1. H-covered Si(001)-2×1, reaction Si3H8(g) + H* → SiH3* + Si2H6(g) (exchange with a surface group; the molecule's Si atom gives one of its own H atoms to the leaving group, and takes the surface's) at a surface Ge atom next to Ge, 2.36 nm² cell: transition-state theory on ωB97M-V//r2SCAN+rVV10 with a CCSD(T) cluster correction (remark: not checked against measurements) log k (base 10, s⁻¹) referenced to the adsorbed state, T = 800 °C 3.4, log k (base 10, s⁻¹) referenced to the adsorbed state, T = 1000 °C 5.0
2. α-quartz SiO2(0001) with 9.7 geminal silanols per nm², etch step (*O)2Si(OH)2 + H2O(g) + H2O(g) → (*O)Si(OH)3 + *OH + H2O(g) (H2O breaking the Si-O back bond, with a second H2O as the proton's relay), 1.44 nm² cell: transition-state theory on RPBE//r2SCAN+rVV10 (remark: r2SCAN+rVV10 missed its lab check on barriers) decadic logarithm of the barrier-crossing rate constant in s⁻¹ from the adsorbed state at 25 °C -29.1, decadic logarithm of the barrier-crossing rate constant in s⁻¹ from the adsorbed state at 250 °C -11.6
3. H-terminated Si(001)-(2×1) except at the reaction site, reaction GeH3* + H* → GeH2* + H2(g) (elimination from an adsorbed fragment; the group's H leaves with the other site's H, and its Ge atom bonds to that site) at the two atoms of one dimer (Si-GeH3 and Si-H), 2.36 nm² cell: transition-state theory on HSE06-D3(BJ)//r2SCAN+rVV10 with a ωB97M-V cluster correction (remark: not checked against measurements; a lower path may exist; the saddle may be that of another motion) log10[k(400 °C)/s⁻¹] -5.8, log10[k(600 °C)/s⁻¹] -1.0, log10[k(800 °C)/s⁻¹] 2.1, log10[k(1000 °C)/s⁻¹] 4.2